{"compound": "diamond (C)", "system": "S_C, ground-state configuration in each charge state", "method": "DFT (r2SCAN)", "principal value of the isotropic elastic dipole tensor, P, for q = +2 and EF = E_VBM (positive = expansive) [eV]": 22.0}
{"compound": "bare (110) face of tungsten", "system": "reaction [C4H10O3Si]H* + MoCl5 → [C4H10O3Si]MoCl4* + HCl at a full inhibitor layer of butyltrihydroxysilane (bound by Si(nBu)(OH)3 → SiC4H11O3* + ½ H2; 5.4 per nm²), less one molecule per cell,, 1.48 nm² periodic slab, gas held at 10 Pa", "method": "transition-state theory on r2SCAN+rVV10", "remark": "not checked against measurements; an unconfirmed saddle; each molecule is taken to wait as the bound ion; the adsorbed precursor is ionized, so this holds only at about one per cell; the reference layer relaxed to a lower form; the separated products may be too high; with estimated vibrations", "log10 of the net turnover frequency in s⁻¹ at 250 °C, neglecting competing reactions": 1.6, "log10 of the net turnover frequency in s⁻¹ at 400 °C, neglecting competing reactions": 3.6, "log10 of the net turnover frequency in s⁻¹ at 550 °C, neglecting competing reactions": 4.0}
{"compound": "otherwise H-passivated (110) surface of Si", "system": "band of the Si-H stretch of SiH bonded to three Si (3 modes per cell) at the reacting site before the step SiHCl3(g) → SiHCl2* + Cl* (at two bonded surface atoms (bare Si and bare Si)), lateral cell size 1.3 nm²", "method": "rev-vdW-DF2", "d_avg of the bonds involved in the stretching mode [Å]": 1.507}
{"compound": "O vacancy near the interface of nitrided SiO2 on Si(001)", "system": "1.1 Å into the Si from interface 1, total charge 0, reaction: Si-Si + H2 → Si-H + H-Si", "method": "HISS + transition-state theory with a kT/h prefactor", "remark": "one path at one site in one model; not checked against measurements", "decadic logarithm of the forward rate constant in 1/s, corrected for zero-point energy, at 125 °C": -11.6, "decadic logarithm of the forward rate constant in 1/s, corrected for zero-point energy, at 400 °C": -1.3, "log10(k_rev/s⁻¹) with zero-point energy correction at 125 °C": -10.7, "log10(k_rev/s⁻¹) with zero-point energy correction at 400 °C": -0.8}